DFT results

Zr2InAl in P4/mmm, tetragonal by r²SCAN+D3(BJ) (remark: doubtful: the average over energy may be far from the value at the Fermi level itself, and can even change the other way) => density of states within about 0.4 eV of the Fermi level 0.616 states/eV per atom
LaNi6Si4 in P-6m2, hexagonal, H_i[0], 33-atom simulation cell by HSE06 hybrid DFT => density of states within about 0.4 eV of the Fermi level 0.411 states/eV per atom
ScCu2O4 in I41/a, neutral Sc vacancy, 28-atom cell by GGA-PBEsol => density of states within about 0.4 eV of the Fermi level 0.322 states/eV per atom, net spin moment of the cell 0.000 μB, largest spin moment on one atom 0.000 μB
D022 NbAl3, Pt_Nb, 1 out of 9 by SCAN+rVV10 => density of states within about 0.4 eV of the Fermi level 0.169 states/eV per atom
HfTiCr4 in F-43m, cubic by SCAN => density of states within about 0.4 eV of the Fermi level 0.672 states/eV per atom
Hf2Ge in I4/mcm, Sb substituting for Ge, 1 in 8 by r2SCAN meta-GGA => density of states within about 0.4 eV of the Fermi level 0.371 states/eV per atom
SmPdP in P63/mmc, hexagonal, Cu_Pd, 1 out of 8 by GGA-PBEsol => density of states within about 0.4 eV of the Fermi level 2.502 states/eV per atom, spin polarisation near the Fermi level 90.34 %, net spin moment of the cell 43.82 μB, largest spin moment on one atom 5.476 μB
Y5Si3 in P63/mcm, hexagonal by r²SCAN+SOC => density of states within about 0.4 eV of the Fermi level 0.559 states/eV per atom
Ti2TaRu6Al3 in P-3m1, trigonal by r²SCAN+D3(BJ) => density of states within about 0.4 eV of the Fermi level 0.654 states/eV per atom
Sn4Si3Ge5 in Cm, Ga substituting for Sn (site 2 of 4), 12.5% Ga by LAK => density of states within about 0.4 eV of the Fermi level 0.124 states/eV per atom
Ag3ZnIn3 in P63/mmc, hexagonal by HSE06 hybrid DFT => density of states within about 0.4 eV of the Fermi level 0.278 states/eV per atom
TaIr3Si2 in P4/mmm, tetragonal by OFR2 => density of states within about 0.4 eV of the Fermi level 0.470 states/eV per atom